Simulation summary

Si at the coincidence-site interface joining Mo(001) to TiN(001) (most stable site, one solute atom per 0.79 nm², matched at 8:9 surface cells, rotated by 45°, TiN strained by -0.7% and -0.7%) was studied in r2SCAN meta-GGA (remark: an idealized interface, with no sites tried inside the TiN), where its distance between the silicon solute and its closest molybdenum neighbor equals 2.59 Å, its distance between the silicon solute and its closest titanium neighbor equals 2.60 Å, its distance between the silicon solute and its closest nitrogen neighbor equals 3.54 Å, its Q<sub>Bader</sub>(Si solute) equals -0.89 e and its Voronoi atomic volume of segregated Si equals 14.2 Å3.

wurtzite GaN with Be on 8.33% of the cation sites and Si on 8.33% of the cation sites (stress-free, one quasi-random Ga40Be4Si4N48 cell) was studied in DFT-LDA (remark: the same calculation in r2SCAN+rVV10 missed its lab check), where its ε<sub>∞</sub> perpendicular to c equals 5.50 and its high-frequency relative permittivity ε<sub>∞</sub> along c equals 5.69.

An O atom (bonded to 3 Ga at 1.82 to 1.91 Å) in a-In-Ga-O (cation ratio In:Ga = 1:5) (defect-free, quenched sample 2) was studied in r2SCAN meta-GGA (remark: such values missed their lab check; a learned potential made the glass), where its nuclear quadrupole coupling constant C_Q of ¹⁷O equals 6.60 MHz and its electric field gradient asymmetry parameter equals 0.12.

Within r²SCAN+rVV10, the band of the antisymmetric C-H stretch of CH3 bonded to C (6 modes per cell) at the reacting site after the step O-H* + Hf(NEtMe)4 → O-Hf(NEtMe)3* + HNEtMe on Si(100)-(2×1), with one OH and one H on each dimer, and every OH on the same side of the row (1.2 nm² cell) (remark: not checked against measurements; this method's intensities are noisy on Si and Ge, and weak ones by twofold or more; the product may have lower forms) is found to have an IR band intensity per simulation cell (electric field along the surface normal) of 75 km/mol.

Interstitial Na in alpha-AlF3 (R-3c) was studied in HSE06 hybrid DFT (remark: a lower state may be missing; a further charge may be stable; this method missed its lab check), where its highest stable defect charge state equals 1 e and its q<sub>min</sub> (lowest stable charge state) equals 0.00 e.

Mg impurity at the bcc Mo Σ5 (310)[001] symmetric tilt GB (substituting for Mo, 6.37 solute atoms per nm²) was studied in PBEsol + Landauer transport (remark: the same calculation in r2SCAN missed its lab check on pure metals' clean boundaries; the solute changed the boundary's structure; may not be converged), where its ΔRA relative to the clean boundary equals 0.816 fΩ m², its Sharvin-corrected specific resistance equals 1.45 fΩ m², its electron reflection coefficient R (mean) equals 64.8 % and its G/A (Landauer) equals 0.4457 ×10¹⁵ S/m².

Within ωB97M-V/SMD//B3LYP-D4 with no outer waters, [Bi(C<sub>2</sub>O<sub>4</sub>)(H<sub>2</sub>O)<sub>6</sub>]⁺(aq) (square antiprismatic, singlet, ligand bound by 2 carboxyl O; ligand, in any protonation state: oxalate) is found to have a lowest Bi–O(carboxyl) Wiberg bond index of 0.34, a highest Bi–O(carboxyl) Wiberg bond order of 0.37, a lowest Wiberg index between bismuth and an aqua ligand of 0.14 and a max. WBI(Bi–OH2) of 0.24.

Within r2SCAN meta-GGA, a Ge DB (back bonds: 2 Ge, 1 O) + H near the SiO<sub>2</sub>/Ge(001) interface (0.6 Å into the Ge from interface 1) (remark: one site in one model; shallow levels aren't counted; a lower structure may be missing) is found to have a stable charge state throughout the Ge band gap of 0.00 e.

Lu-doped tetragonal (P42/nmc) Hf<sub>0.5</sub>Zr<sub>0.5</sub>O<sub>2</sub> with Lu on 12.5% of cation sites and compensating vacancies on 3.12% of O sites (stress-free, one quasi-random Hf14Zr14Lu4O62 cell) was studied in r²SCAN+rVV10, where its mass per unit volume equals 8.511 g/cc and its effective frequency of the polar lattice vibrations equals 250 1/cm.

the gas-phase dissociative ionization e⁻ + TaO(OMe)2 → Ta(OMe)2⁺ + O + 2 e⁻ was studied in r²SCAN-D4//ωB97X-D3(BJ) (remark: not checked against measurements; a ground state's spin is unsure), where its thermodynamic threshold energy at 0 K equals 14.38 eV.

Within rev-vdW-DF2, Pt (single atom) / free-standing pristine 1L 1H-TaS<sub>2</sub> (where it lands) (remark: the same calculation in r2SCAN+rVV10 missed its lab check) is found to have an absolute out-of-plane displacement from the sheet mid-plane of 2.74 Å.

Within rev-vdW-DF2, Al in place of one Ni atom 0.7 Å below the Ni-terminated δ-Ni2Si(100) surface (axes b < a < c, Al relaxes off the site) is found to have a signed vertical distance of Al above the clean slab's top atoms of 0.19 Å, an Al off-centering distance of 0.87 Å, an Al–Ni nearest-neighbour distance of 2.43 Å, an Al–Si nearest-neighbour distance of 2.44 Å, a Bader net atomic charge Q(Al) of 1.38 e and a Δr<sub>max</sub> (host atoms) of 0.20 Å.

the gas-phase dissociative ionization e⁻ + RhCp(N2) → Rh(N2)⁺ + Cp + 2 e⁻ was studied in PBE0-D3(BJ)//ωB97X-D3(BJ) (remark: not checked against measurements; a ground state's spin is unsure), where its thermodynamic threshold energy at 0 K equals 10.48 eV.

Within HSE06 on r²SCAN geometries, a Zn atom (bonded to 4 O; 3.94 Å from the defect) at interstitial H (charge +1; as a hydroxyl; nearest metals Ga at 2.3 Å, Ga at 2.7 Å, Zn at 2.7 Å, In at 2.8 Å and Zn at 3.0 Å) in amorphous InGaZnO4 (cooled at 270 K/ps) (remark: such values missed their lab check; a learned potential made the glass) is found to have a ⁶⁷Zn C_Q of -25.5 MHz.

(cyclopentadienyl)tris(dimethylamido)hafnium adsorbed on a full inhibitor layer of aniline (bound by aniline + OH* → C6H6N* + H2O; 4.2 per nm²) on amorphous HfO2 with 6.7 OH per nm² (1.19 nm² cell, gas at 10 Pa) was studied in transition-state theory on r²SCAN+rVV10 (remark: not checked against measurements; one patch of a glass that a learned potential made; with estimated vibrations), where its log10(θ) at adsorption-desorption equilibrium for the intact molecule, 250 °C, reactions ignored equals -9.1.

The Si self-interstitial in beta-Si<sub>3</sub>N<sub>4</sub> (charge +3, Cs symmetry, local vibrational mode: the highest of 2 found about its light atoms, mostly of atoms other than the defect's Si, in a phonon gap) was studied in HSE06 at r²SCAN's lattice (remark: its lab check passed, but had no case like this; further local modes may be missing; may lie within the host's longitudinal optical band), where its harmonic frequency equals 784 1/cm.